Calculations on AuNiSr₂ [P6₃/mmc, #194] with MACE-MPA-0 (machine-learned potential) yield a B_0 of 26 GPa.

With SevenNet-0 (machine-learned potential), we obtain for Ni₉Mn₂Sb [P4/mmm, #123] a B_0 of 169 GPa.

With GGA-PBEsol, we obtain for Ag₅Eu₄Sr [P4/mmm, #123] (in the SrCa₄Ag₅ lattice) a B_0 of 51 GPa.

With MACE-MPA-0 (machine-learned potential), we obtain for Mo₅VGe₂ [P-4m2, #115] a B_0 of 244 GPa.